DFT results

interface between Lu₅Si₃ and Si(111); r²SCAN; interface energy 0.76 J/m²
Fd-3m ZrMo2(111) on P63/mmc MoS2(0001); r2SCAN+rVV10 with HSE06 band edges (remark: this method failed a lab check: a barrier's change between two metals on one substrate); electron barrier 0.70 eV; hole barrier 0.75 eV
crystalline Hf3MoN4 on amorphous Al2O3 with 7 O/nm² between them; r²SCAN (remark: a learned potential made the glass; this method failed its lab check); effective work function 5.427 eV
MoTeS on HfSe2; r2SCAN+rVV10 with HSE06 band edges; electron barrier from the lower sheet into the upper 0.016 eV
interface between HfNi₂Si₂ and Si(111); r2SCAN with HSE06 band edges (remark: this method failed its lab check); electron barrier 0.54 eV; hole barrier 0.58 eV
Bi(0001) in contact with YF₃(111) (β-YF3 type); r2SCAN+rVV10; spacing 2.38 Å
Fe3Cd on amorphous ZrO2; r2SCAN with HSE06 band edges (remark: a learned potential made the glass; doubtful); hole barrier 3.987 eV
YSi on Si(110), with segregated Al; r2SCAN with HSE06 band edges (remark: this method failed its lab check); electron barrier 0.69 eV; hole barrier 0.43 eV
Ag₂O(110) with a PtSe₂(0001) overlayer; r2SCAN+rVV10; shortest distance across 2.53 Å; interface dipole -0.11 eV
interfacial nitrogen impurity on silicon lattice sites, PtSi(110) on Si(111), 1.3×10¹⁴ per cm²; HSE (remark: another sort of site lies lower; a coarse k-mesh; an idealized interface; the same calculation in r2SCAN failed its lab check); shift of the electron barrier (doped less clean) 0.25 eV
Tb on AlP(110); r2SCAN with HSE06 band edges (remark: this method failed a lab check: a barrier's change between two contacts on one III–V crystal; this method failed a lab check: a barrier's change between two nitrides or other such compounds on Si or Ge; 4f levels left out); electron barrier 0.50 eV; hole barrier 1.75 eV
CeO₂(110) grown on KH(110); r2SCAN+rVV10 with HSE06 band edges; valence offset (film less substrate) -1.36 eV; conduction offset (film less substrate) -2.39 eV
AgInSe₂(110) with an InAs(110) overlayer; r2SCAN+rVV10; work of separation 1.12 J/m²; shortest distance across 2.53 Å; interface dipole -0.35 eV
MgSiAs₂(001) grown on InP(100), lattice match 2; r2SCAN+rVV10 with HSE06 band edges (remark: not checked against measurements); valence offset (film less substrate) 0.10 eV; conduction offset (film less substrate) 0.47 eV
monoclinic HfO₂(111̄) with a WC(101̄0) overlayer; r2SCAN+rVV10 (remark: this method failed a lab check: work of separation); work of separation 1.25 J/m²
TiAl(101) with an YScO₃(110) overlayer; r2SCAN+rVV10 (remark: this method missed its lab check); static permittivity of the film's bulk crystal along the normal 24.8; electronic permittivity of the film's bulk crystal along the normal 4.36